DFT results

Crystal	Space group	System	Functional	Remark	Result
monoclinic zirconium oxide	P21/c, No. 14	Cl(O)-V(O) associate, charge +1, on the O site with 3 Zr at 2.05 to 2.16 Å, atom: Zr with 5 O at 2.06 to 2.24 Å and 1 Cl at 2.53 Å, 2.1 Å from the defect	HSE06 ΔSCF on r²SCAN geometries	such values missed their lab check, which had only other elements	core-level Zr 3d binding-energy shift (relative to the perfect crystal) -0.79 eV
a-ZrO2-coated a-Al2O3	-	Zr atom (bonded to 6 O at 2.04 to 2.24 Å; 3.6 Å from the defect's centre; 3.6 Å into the amorphous ZrO2 from the interface) at an O vacancy (charge 0; 4.2 Å into the amorphous ZrO2 from the interface) in a stack	PBEsol ΔSCF on HSE06 geometries	atoms' shifts narrowly missed their lab check; one small model of the interface; includes a wider rearrangement of the stack	core-level Zr 3d binding-energy shift (relative to the same atom without the defect) -0.67 eV; initial-state part of the Zr 3d shift (relative to the same atom without the defect) -0.24 eV; final-state (screening) part of the Zr 3d shift (relative to the same atom without the defect) -0.43 eV
C-type yttrium(III) oxide	-	Ca(Y)-Zr(Y) associate, charge 0, on the Y site with 6 O at 2.28 Å and the Y site with 6 O at 2.25 to 2.33 Å, atom: Zr with 6 O at 2.06 to 2.23 Å, part of the defect	PBEsol ΔSCF on r²SCAN geometries	such values missed their lab check, which had only other elements	core-level Zr 3d binding-energy shift (relative to Zr on Y's site at charge +1) -0.35 eV